Simulation summary

OH-terminated amorphous HfO<sub>2</sub> (6.7 OH nm⁻²), S atom (bonded to H and C, and to Hf of the surface) of intact adsorbed MeSH, surface coverage 0.84 nm⁻²
functional: r²SCAN ΔSCF on r²SCAN+rVV10 geometries
remark: its lab check passed, but had no case like this; one small patch, and a learned potential made the glass
BE(S 2p3/2) relative to E<sub>vac</sub> of the surface prior to adsorption (single-line experimental calibration): 168.47 eV

H-terminated Si(100)-(2×1) (one H per dimer atom), S atom (in O2S; bonded to 2 O, and to Si of the surface) of reacted SO2 (inserted into a surface Si-Si bond), surface coverage 0.85 nm⁻²
functional: HSE06 ΔSCF on r²SCAN+rVV10 geometries
remark: its lab check passed, but had no case like this; other products may be lower; less sure, as electrons probably drifted into a level that the hole pulls down
BE(S 2p3/2) relative to E<sub>vac</sub> of the surface prior to adsorption (single-line experimental calibration): 170.08 eV

hydroxylated monoclinic ZrO<sub>2</sub>(-111) surface (4.5 bridging OH/nm²), S atom (in C2H5S; bonded to C, and to 2 Zr of the surface) of the adsorbed product of the step OH* + EtSH → SEt* + H2O, surface coverage 0.75 nm⁻²
functional: r²SCAN ΔSCF on r²SCAN+rVV10 geometries
remark: its lab check passed, but had no case like this; the product may have lower forms
BE(S 2p3/2) relative to E<sub>vac</sub> of the surface prior to adsorption (single-line experimental calibration): 166.02 eV

pristine RuAl (110) facet, S atom (in C4H9S; bonded to C, and to 2 Ru of the surface) of reacted BuSH (split into C4H9S (on Ru) and H (on Ru)), surface coverage 1.00 nm⁻²
functional: RPBE ΔSCF on r²SCAN+rVV10 geometries
remark: its lab check passed, but had no case like this; other products may be lower
binding energy E<sub>b</sub> of the sulfur 2p3/2 level with respect to the Fermi energy after calibration to one experimental line: 162.32 eV

Ru(0001)-p(2×2)-O (θ = 1/4, hcp sites), S atom (bonded to 2 C, and to Ru of the surface) of intact adsorbed thiophene, surface coverage 0.99 nm⁻²
functional: r²SCAN ΔSCF on r²SCAN+rVV10 geometries
remark: its lab check passed, but had no case like this; partly dissociated, with a bond stretched by over 18%; a bond of the surface opens
binding energy E<sub>b</sub> of the sulfur 2p3/2 level with respect to the Fermi energy after calibration to one experimental line: 162.41 eV

pristine TiN (100) facet, S atom (bonded to 2 H, and to Ti of the surface) of intact adsorbed H2S, surface coverage 0.86 nm⁻²
functional: r²SCAN ΔSCF on r²SCAN+rVV10 geometries
remark: its lab check passed, but had no case like this
binding energy E<sub>b</sub> of the sulfur 2p3/2 level with respect to the Fermi energy after calibration to one experimental line: 164.67 eV

uncovered (0001) face of cobalt, S atom (in F4S; bonded to 4 F) of reacted SF6 (split into F4S (on Co) and 2 × F (on Co)), surface coverage 1.19 nm⁻²
functional: RPBE ΔSCF on r²SCAN+rVV10 geometries
remark: its lab check passed, but had no case like this; other products may be lower
binding energy E<sub>b</sub> of the sulfur 2p3/2 level with respect to the Fermi energy after calibration to one experimental line: 167.95 eV

uncovered (111) face of copper, S atom (bonded to H, and to 3 Cu of the surface) of intact adsorbed SH, surface coverage 1.14 nm⁻²
functional: PBEsol ΔSCF on r²SCAN+rVV10 geometries
binding energy E<sub>b</sub> of the sulfur 2p3/2 level with respect to the Fermi energy after calibration to one experimental line: 162.05 eV

bare α-Al2O3(0001), S atom (bonded to 2 C) of intact adsorbed thiophene, coverage 0.73 per nm²
functional: PBEsol ΔSCF on r²SCAN+rVV10 geometries
remark: its lab check passed, but had no case like this
BE(S 2p3/2) relative to E<sub>vac</sub> of the surface prior to adsorption (single-line experimental calibration): 169.95 eV

α-cristobalite SiO<sub>2</sub> (101) with silanol number α<sub>OH</sub> = 4.9 nm⁻² (single silanols), S atom (in a molecule with no bond to the surface; bonded to H and C; accepting an H bond from O) of intact adsorbed HexSH, surface coverage 0.61 nm⁻²
functional: r²SCAN ΔSCF on r²SCAN+rVV10 geometries
remark: its lab check passed, but had no case like this
BE(S 2p3/2) relative to E<sub>vac</sub> of the surface prior to adsorption (single-line experimental calibration): 168.79 eV

Mo(110), with half a layer of O in threefold hollows (2×1), S atom (in F3S; bonded to 3 F, and to O of the surface) of reacted SF6 (split into F3S (on O) and 3 × F (on Mo)), coverage 0.89 per nm²
functional: PBEsol ΔSCF on r²SCAN+rVV10 geometries
remark: its lab check passed, but had no case like this; other products may be lower
binding energy E<sub>b</sub> of the sulfur 2p3/2 level with respect to the Fermi energy after calibration to one experimental line: 167.92 eV

clean (111) facet of bixbyite-structured In<sub>2</sub>O<sub>3</sub>, S atom (in C2H5S; bonded to C, and to 2 In of the surface) of reacted EtSH (split into C2H5S (on In) and H (on O)), surface coverage 0.56 nm⁻²
functional: PBEsol ΔSCF on r²SCAN+rVV10 geometries
remark: its lab check passed, but had no case like this; other products may be lower
BE(S 2p3/2) relative to E<sub>vac</sub> of the surface prior to adsorption (single-line experimental calibration): 167.17 eV

uncovered (110) face of tungsten, S atom (in C4H9S; bonded to C, and to 3 W of the surface) of reacted BuSH (split into C4H9S (on W) and H (on W)), surface coverage 0.88 nm⁻²
functional: RPBE ΔSCF on r²SCAN+rVV10 geometries
remark: its lab check passed, but had no case like this; other products may be lower
binding energy E<sub>b</sub> of the sulfur 2p3/2 level with respect to the Fermi energy after calibration to one experimental line: 162.99 eV

clean C54-TiSi<sub>2</sub>(001), S atom (bonded to H and C, and to Ti of the surface) of intact adsorbed EtSH, surface coverage 0.64 nm⁻²
functional: r²SCAN ΔSCF on r²SCAN+rVV10 geometries
remark: its lab check passed, but had no case like this; the thin slab distorts; the surface is metastable, as it has a lower form
binding energy E<sub>b</sub> of the sulfur 2p3/2 level with respect to the Fermi energy after calibration to one experimental line: 163.95 eV

bare zinc-blende ZnS(110)
functional: r²SCAN ΔSCF on r²SCAN+rVV10 geometries
remark: its lab check passed, but had no case like this
S 2p3/2 binding energy (interior line, about 4 Å deep, referenced to the vacuum level, calibrated to one measured line): 167.08 eV

gaseous butanethiol (BuSH), S atom (bonded to H and C), isolated molecular species
functional: PBEsol ΔSCF on r²SCAN+rVV10 geometries
S 2p3/2 CEBE (vs. vacuum, calibrated to one measured line): 169.08 eV
S 2p3/2 CLS relative to S coordinated to 2 H in an isolated H<sub>2</sub>S molecule: -1.12 eV

pristine NiAl (110) facet, S atom (bonded to 2 H, and to Ni of the surface) of intact adsorbed H2S, surface coverage 1.08 nm⁻²
functional: PBEsol ΔSCF on r²SCAN+rVV10 geometries
remark: its lab check passed, but had no case like this
binding energy E<sub>b</sub> of the sulfur 2p3/2 level with respect to the Fermi energy after calibration to one experimental line: 163.94 eV

hydroxylated MgO(111) substrate with 13.1 × 10¹⁴ bridging OH groups/cm², S atom (in CH3O3S; bonded to 3 O and C) of the adsorbed product of the step OH* + MeSO3H → O3SMe* + H2O, surface coverage 1.09 nm⁻²
functional: HSE06 ΔSCF on r²SCAN+rVV10 geometries
remark: its lab check passed, but had no case like this; the product may have lower forms
BE(S 2p3/2) relative to E<sub>vac</sub> of the surface prior to adsorption (single-line experimental calibration): 171.84 eV

clean NiSi(010) slab (Miller indices referred to the Pnma cell with b shortest), S atom (in C2H5S; bonded to C, and to 2 Si of the surface) of reacted EtSH (split into C2H5S (on Si) and H (on Si)), surface coverage 0.89 nm⁻²
functional: RPBE ΔSCF on r²SCAN+rVV10 geometries
remark: its lab check passed, but had no case like this; the thin slab distorts; the surface is metastable, as it has a lower form; other products may be lower
binding energy E<sub>b</sub> of the sulfur 2p3/2 level with respect to the Fermi energy after calibration to one experimental line: 162.77 eV

NH<sub>2</sub>/NH-terminated β-Si<sub>3</sub>N<sub>4</sub>(0001) with 6.0 NH<sub>2</sub> nm⁻² and 6.0 NH nm⁻², S atom (in CH3O3S, which has no bond to the surface; bonded to 3 O and C; accepting an H bond from N) of reacted MeSO3H (split into CH3O3S (with no bond to the surface) and H (on N)), surface coverage 0.67 nm⁻²
functional: HSE06 ΔSCF on r²SCAN+rVV10 geometries
remark: its lab check passed, but had no case like this; other products may be lower
BE(S 2p3/2) relative to E<sub>vac</sub> of the surface prior to adsorption (single-line experimental calibration): 171.93 eV

uncovered (111) face of rhodium, S atom (in F3S; bonded to 3 F, and to Rh of the surface) of reacted SF6 (split into F3S (on Rh) and 3 × F (on Rh)), surface coverage 1.01 nm⁻²
functional: r²SCAN ΔSCF on r²SCAN+rVV10 geometries
remark: its lab check passed, but had no case like this; other products may be lower
binding energy E<sub>b</sub> of the sulfur 2p3/2 level with respect to the Fermi energy after calibration to one experimental line: 167.62 eV